Calculated properties

nitrogen vacancy with an added sulfur atom near the interface of Si₃N₄ deposited on the polar faces of GaN, 1.2 Å into the amorphous Si3N4 from interface 1, the Ga face, (0001), of GaN against Si3N4 by r2SCAN meta-GGA (remark: one site in one model; shallow levels aren't counted) -> stable charge across the gap of GaN 1 e
reaction [TiO(H₂O)₅]²⁺ + C₂H₈O₇P₂ ⇌ [Ti(C₂H₈O₇P₂)(OH)₂(H₂O)₂]²⁺ + 2 H₂O in aqueous solution, ligand, in any protonation state: 1-hydroxyethane-1,1-diphosphonate by ωB97M-V/C-PCM//B3LYP-D4 with no outer waters (remark: not checked against measurements, and ωB97M-V/SMD's mean absolute error on binding constants is 9.3 log units) -> log10 of the equilibrium constant at 25 °C 5.3
clean TiN(100) slab, surface Ti atom (bonded to 5 N, and to N of the adsorbate; 0.2 Å above the adsorbate-free surface's top heavy atom) beside the adsorbed product of the step Zr(NMe2)4 → Zr(NMe2)3* + NMe2*, coverage 0.86 per nm² by r²SCAN ΔSCF on r²SCAN+rVV10 geometries (remark: its lab check passed, but had no case like this; the program warned about the relaxation's electronic state; the product may have lower forms) -> core-level Ti 2p3/2 binding-energy shift (relative to the substrate's own line) 0.51 eV, initial-state part of the Ti 2p3/2 shift (relative to the substrate's own line) 0.50 eV, final-state (screening) part of the Ti 2p3/2 shift (relative to the substrate's own line) 0.01 eV
a-Ta₂O₅ with 4.7 surface OH sites per nm², etch step *Ta + *OH + HF(g) + H2O(g) → *Ta-F + H2O(g) + H2O(g) (HF turning OH into H2O, with H2O as the proton's relay), at a site with one Ta that starts bonded to O at 1.88, O at 1.89, O at 1.90, O at 1.91 and O at 2.05 Å, 1.27 nm² cell by r²SCAN+rVV10 (remark: one patch of a glass that a learned potential made; the saddle may be that of another motion; the surface is metastable, as it has a lower form) -> zero-point correction to the activation barrier (from the adsorbed state) 0.04 eV, zero-point correction to the transition-state energy (relative to the separated reactants) 0.19 eV
pair of neutral Tc and Re atoms in vacuum, lowest electronic state found, relative to the separate atoms by scalar-relativistic Hartree-Fock (remark: not checked against measurements) -> interaction energy (0.35 Å apart) 10751.7 eV, interaction energy (0.4 Å apart) 7363.6 eV, interaction energy (0.45 Å apart) 5128.6 eV, interaction energy (0.5 Å apart) 3611.9 eV, interaction energy (0.6 Å apart) 1929.5 eV, interaction energy (0.7 Å apart) 1104.7 eV
tetragonal P42/nmc Hf₀.₅Zr₀.₅O₂ with Al substituting 6.25% of the cation sites and H substituting 3.12% of the anion sites, stress-free, one quasi-random Hf15Zr15Al2O62H2 cell by r²SCAN+rVV10 (remark: this method missed its lab check; the tetragonal cell is distorted, and is tetragonal only on average) -> energy relative to the polar Pca21 phase 14.0 meV per formula unit
sphalerite-type CdTe, Ir_Cd by HSE06 hybrid DFT (remark: spin-orbit coupling matters here, and is left out; less sure for a partly filled d or f shell) -> transition level above valence band (0/-1) 1.45 eV, transition level below conduction band (0/-1) 0.12 eV
w-AlN, nearest-neighbor B_Al–Nᵢ pair, charge 0, spin 1/2, about Cs symmetry, nucleus: Al with 5 N at 1.86 to 2.28 Å, 2.28 Å from the atom with the most spin, mean of 2 alike by HSE06 hybrid DFT (remark: the isotropic part lacks core polarization) -> principal ²⁷Al hyperfine value (smallest in size) 17.8 MHz, principal ²⁷Al hyperfine value (middle in size) 17.9 MHz, principal ²⁷Al hyperfine value (largest in size) 26.5 MHz
monoclinic P21/c HfO₂ co-doped with Al (6.25%) and Mo (3.12%) on the cation sublattice, stress-free, one quasi-random Hf29Al2MoO64 cell by r²SCAN+rVV10 (remark: not checked against measurements) -> mean optical permittivity 4.64
beta-Ga₂O₃ (space group C2/m), nearest-neighbor Mg_Ga–S_O pair, charge +3, on the O site with 3 Ga at 1.84 to 1.94 Å and the Ga site with 6 O at 1.94 to 2.07 Å by r2SCAN meta-GGA (remark: such values missed their lab check) -> initial-state O 1s binding-energy shift from the perfect crystal (one atom 1.8 Å from the defect's centre) 3.02 eV, initial-state O 1s binding-energy shift from the perfect crystal (one atom 2.3 Å from the defect's centre) 0.75 eV, initial-state O 1s binding-energy shift from the perfect crystal (one atom 2.4 Å from the defect's centre) 0.39 eV, initial-state O 1s binding-energy shift from the perfect crystal (one atom 2.5 Å from the defect's centre, the lower in value of 2 sorts there) 0.86 eV, initial-state O 1s binding-energy shift from the perfect crystal (one atom 2.5 Å from the defect's centre, the higher in value of 2 sorts there) 3.37 eV, initial-state O 1s binding-energy shift from the perfect crystal (one atom 3.1 Å from the defect's centre, the lower in value of 2 sorts there) 0.89 eV
NbN (space group P-6m2), Ge migration by the vacancy mechanism, on Nb's site, paired with a vacancy of Nb, rich limits set by the pure elements or spontaneous vacancies, ignoring other compounds by RPBE on r²SCAN geometries (remark: the same calculation in r2SCAN missed its lab check; diffusion in real samples may be far faster) -> activation energy of diffusion with equilibrium vacancies (Nb-rich) 5.08 eV, activation energy of diffusion with equilibrium vacancies (N-rich) 3.17 eV
alpha-quartz SiO2 (space group P3221), N on O's site next to interstitial F, net spin 1 μB at charge +1 and 0 μB at charge 0 by DD-r²SCAN (remark: such values missed their lab check) -> emission width at 0 K (electron capture at charge +1) 0.79 eV, emission width at 0 K (hole capture at charge 0) 0.77 eV
non-crystalline Ga-Zn oxide of metal composition Ga:Zn = 1:1, 90 O atoms, defect-free, quenched sample 3 by r2SCAN meta-GGA (remark: not checked against measurements; a learned potential made the glass) -> standard deviation over atoms of the initial-state O 1s shift 0.45 eV, lowest initial-state O 1s binding-energy shift (relative to their mean) -0.95 eV, highest initial-state O 1s binding-energy shift (relative to their mean) 1.06 eV
adsorbate-free Mo(110), C atom (bonded to H, 2 C and Ni, and to Mo of the surface; one of 2 alike) of intact adsorbed NiCp2, coverage 0.89 per nm² by RPBE ΔSCF on r²SCAN+rVV10 geometries (remark: its lab check passed, but had no case like this; partly dissociated, with a bond stretched by over 18%; at best metastable, as a reacted form is lower) -> core-level C 1s binding energy (from the Fermi level, calibrated to one measured line) 284.17 eV
monolayer of MoS2, one impact of a neutral 25 eV Ne atom, incident along the normal, on a line that passes 1.44 Å from S at the top and 1.89 Å from S at the top, slab at 0 K, depths below the host's highest atom, negative above it by r²SCAN molecular dynamics (remark: one trajectory, not a mean) -> gain in potential energy (at 0.8 fs) 0.00 eV, gain in potential energy (at 5 fs) 0.14 eV, gain in potential energy (at 9.3 fs) 1.15 eV, gain in potential energy (at 13.7 fs) 4.66 eV, gain in potential energy (at 16.6 fs) 7.52 eV, gain in potential energy (at 18.7 fs) 8.91 eV
amorphous SiOCN containing 11 atomic percent hydrogen (modeled as Si₄₀O₄₀N₁₈C₁₀H₁₄), reaction Si-C + CH3OH → Si-OCH3 + H-C of one molecule with one Si-C bond, at one 1.86 Å bond picked as typical, with the attacked Si bonded to 2 O, 1 N and 1 C, and the leaving C to 2 H and 2 Si at angles of 109°, 110° and 112° to the bond by rev-vdW-DF2 on r²SCAN+rVV10 geometries (remark: barely checked against measurements; the glass is a bond-switching model; probably about 0.2 eV too low, to judge by coupled cluster on molecules) -> transition-state energy (relative to the free gas and the empty glass) 2.26 eV, activation barrier (from the molecule's lowest state beside the bond) 3.06 eV